We ran r2SCAN+SOC on FePd14Zn (Amm2) and found that its MAE per unit volume is 0.016 MJ/m³ and its MCA energy is 0.023 meV per magnetic atom.
When cesium lithium chromium hydride (Cs2LiCrH6) (No. 164) is calculated with r2SCAN+SOC, the MAE per unit volume is 0.0073 MJ/m³ and the MCA energy is 0.0078 meV per magnetic atom.
When the Mn-Zn-Al compound Mn2Zn6Al (No. 69) is calculated with r2SCAN+SOC, the MAE per unit volume is 0.0092 MJ/m³ and the MCA energy is 0.0036 meV per magnetic atom.
We ran r2SCAN+SOC on the Sc-Ta-Mn compound ScTa2Mn9 (No. 166) and found that its MAE per unit volume is 1.43 MJ/m³ and its MCA energy is 0.18 meV per magnetic atom.
When the Zr-Ni-In compound ZrNi9In2 (No. 166) is calculated with r2SCAN+SOC, the MAE per unit volume is 0.27 MJ/m³ and the MCA energy is 0.029 meV per magnetic atom.
We ran r2SCAN+SOC on the Fe-Zr-Al compound Fe2ZrAl (No. 225) and found that its MAE per unit volume is -1.16 MJ/m³ and its MCA energy is -0.21 meV per magnetic atom.
We ran r2SCAN+SOC on Fe12SiB5 (Immm) and found that its MAE per unit volume is 0.29 MJ/m³, its MCA energy is 0.026 meV per magnetic atom, its magnetocrystalline anisotropy field μ₀H_A is 0.40 T, its magnetic hardness parameter √(K/(μ₀M_s²)) is 0.33 and its BH_max limit is 449 kJ/m³.
We ran r2SCAN+SOC on Sc2VNi9 (P4/mmm) and found that its MAE per unit volume is 0.028 MJ/m³ and its MCA energy is 0.013 meV per magnetic atom.